DFT-HSE06 run on Ti2BaP2 (I4/mmm, tetragonal) finished: computed band gap = 0.00 eV
PBEsol0 run on Ag2CaSiTe4 (I-42m, tetragonal) finished: computed band gap = 2.46 eV
TASK run on AlGa2In2Sb5 (I-4m2, tetragonal) finished: computed band gap = 0.80 eV
HISS run on W3MoSe8 (P-6m2, hexagonal) finished: computed band gap = 1.88 eV
PBEsol+D3 run on wurtzite AlAs, under uniaxial strain of -1.2% in the [0001] direction finished: computed band gap = 1.63 eV [measured: unstrained AlAs (zincblende, F-43m): band gap = 2.15 eV (298 K)]
DFT-PBEsol run on two-layer pseudowollastonite (CaSiO3), +2% (001) biaxial strain finished: computed band gap = 4.67 eV
r²SCAN+D3(BJ)-ATM run on Rh2PdZn3 (P4/mmm), +1% biaxial strain in the (100) plane finished: computed band gap = 0.00 eV
DFT-r2SCAN run on Cs2TiCl4Br2 (C2/m) finished: computed band gap = 2.16 eV